When rhombohedral ordered Sn$_{0.125}$Ge$_{0.625}$Si$_{0.25}$ [#160] (+1.5% (0001) biaxial strain) is calculated with PBE, the average volume per atom is 24.9 Å3/atom. When a sheet of ordered GeS$_{0.5}$Se$_{0.5}$ is calculated with r2SCAN, the calculated band gap is 1.27 eV. We ran PBEsol on chalcopyrite copper gallium selenide [#122] (at 2 gigapascals) and found that its unit cell dimension a is 5.542 Å, its unit-cell edge length c is 11.02 Å, its volumetric mass density is 5.715 g/cc, its average distance from each atom to its closest neighbor is 2.381 Å, its smallest first-neighbour distance of gallium is 2.425 Å and its maximum first-shell bond length around gallium is 2.425 Å. As measured, CuGaSe2 (chalcopyrite, I-42d) at ambient pressure has a = 5.59, c = 10.974 Å and a density of 5.56 g/cm³. When monoclinic ZrGe$_3$O$_8$ [#6] (at the lattice parameters of ZrTi$_3$O$_8$) is calculated with PBEsol, the average distance from each atom to its closest neighbor is 1.838 Å and the ⟨d$_{NN}$⟩ (Ge site, 5-fold coordination) is 1.876 Å.